Simulation summary

At the PBEsol level, a Mg₃Hf₂TiN₆(100) slab [C2/m] (19.8 Å thick) shows an electron affinity of 3.17 eV.
At the LDA level, the (001) surface of RbHgBr3 [C2/m] (5.1 Å film) shows an electron affinity of 3.62 eV.
According to PBEsol, the (010) surface of Rb2PdO2 [Immm] (9.2 Å film) has an electron affinity of 2.46 eV.
At the HSE06 level, an inverse perovskite Ba₃GeO(001) slab [Pnma] (3.7 Å thick) shows an electron affinity of 1.99 eV.
According to HISS, a CaSn₂Te₃(112̄0) slab [P3̄m1] (6.7 Å thick) has an electron affinity of 4.02 eV.
At the SCAN+rVV10 level, an InGaAl₃Sb₅(112̄0) slab [R3m] (8.8 Å thick) shows an electron affinity of 4.07 eV.
At the HSE12s level, an isolated sheet of HfTiS₂Se₂ shows an electron affinity of 5.20 eV.
According to BEEF-vdW, an ordered In₀.₅Al₀.₅Se(010) slab [Cc] (8.7 Å thick) has an electron affinity of 3.40 eV.
According to PBEsol, a Na₃GaI₄(100) slab [I4/mmm] (16.0 Å thick) has an electron affinity of 2.55 eV.
According to BLYP, the (11-20) surface of Zn5Se3Te2 [R3m] (8.2 Å film) has an electron affinity of 3.55 eV.
Experiment gives SnO2 (P42/mnm) an electron affinity of 4.8 eV. According to HSE06, the (101) surface of rutile SnO2 [P42/mnm] (10.7 Å film) has an electron affinity of 6.04 eV.
According to HSE06, a slab cut parallel to the (100) plane of AgZnVO₄ (approximately 8 Å thick, with Se on the outermost O sites) has an electron affinity of 3.73 eV.
When CuInS2 (chalcopyrite, I-42d) is measured, the electron affinity is 4.04 eV. At the r2SCAN level, the (010) surface of CuInS2 [Pnma] (9.5 Å film) shows an electron affinity of 4.59 eV.
At the r2SCAN+D3(BJ)-ATM level, a Ga₂AlAsSe₃(010) slab [Cm] (3.9 Å thick) shows an electron affinity of 3.33 eV.
At the HSEsol level, the (100) surface plane of YSeF (yttrium selenide fluoride) [P4/nmm] (11.5 Å thick) shows an electron affinity of 3.51 eV.
According to r2SCAN, a Li₃OsO₄(010) slab [C2/m] (5.8 Å thick) (remark: not the ground state) has an electron affinity of 4.17 eV.